Computed values

CaCu5-type SrPt5, (10-10) face, terminated by half a layer of SrPt over Pt
functional: r2SCAN
half the trace of the surface stress tensor (tensile positive): 1.8 N/m

Na3LiP2O7 in C2221, (0 0 1) face, terminated by half a layer of Na over O
functional: r2SCAN
Δz of surface Na (positive away from the slab center): -0.39 Å

BaZnO2 (barium zincate) in Cmcm, (1 3 0) face, terminated by Zn over Ba
functional: r2SCAN
γ_surf: 0.66 J/m^2

Sr3InRhO6 in R-3c, Ce replacing Sr
functional: r²SCAN with HSE06 band edges
remark: further charges may be stable
number of unpaired electrons in the +2 charge state: 0.00
number of unpaired electrons in the +1 charge state: 1
number of unpaired electrons in the 0 charge state: 2

Sr2VN3 in C2/c, Si replacing N, site 8f at 0.22 0.34 0.37
functional: r²SCAN with HSE06 band edges
ZPL energy for hole capture by the -1 charge state: 1.72 eV
Franck–Condon relaxation energy on hole trapping by the -1 charge state: 0.38 eV
average phonon energy ⟨ħω⟩ for hole trapping at a defect of charge -1: 63 meV
classical activation energy for non-radiative capture of a hole by the defect with charge -1: 1.20 eV
luminescence band maximum for radiative capture of a hole by the defect with charge -1: 1.35 eV
luminescence band width at 300 K for capture of a hole by the defect with charge -1: 0.40 eV

HfO2 in P21/c, Be migration by the interstitial mechanism, monoclinic, charge +2
functional: r2SCAN
migration barrier height along [0 0 1]: 0.59 eV
upper bound to the energy barrier for 2D migration in the (1 0 0) plane: 0.68 eV
upper bound to the energy barrier for migration in three dimensions: 3.01 eV

C13H11CdCl2NO5 in P21, (0 0 1) face, terminated by Cl over Cl and Cd, from the bulk band edges
functional: r²SCAN+rVV10
VBM depth below vacuum: 7.84 eV

Cu2Te2O5Cl2 in P-4, (110) surface, ending in O over Cl
functional: r2SCAN
γ_surf: 0.25 J/m^2

C22H24O16Sm2 in P-1
functional: r²SCAN+rVV10
single-layer thickness (outermost atoms, center to center): 12.65 Å
center-to-center distance between adjacent layers in the bulk: 9.27 Å
closest atomic contact between neighboring layers: 1.65 Å

Re3S4Br in P21/c, (0 0 1) face, terminated by S over ReS2
functional: r2SCAN
energy of the lowest unoccupied surface state below the CBM: 0.47 eV
half the trace of the surface stress tensor (tensile positive): 0.1 N/m

Sb16Se21S3 in P-1, (0 0 1) face, terminated by 3 Se over S and 4 Sb, from the bulk band edges
functional: HSE06
conduction band minimum below the vacuum level: 4.04 eV

Ta2N (ditantalum nitride) in P-31m, dilute Hf replacing Ta
functional: r2SCAN
E_sol at the solubility limit: 0.06 eV
solute relaxation volume: 2.3 Å³ per solute atom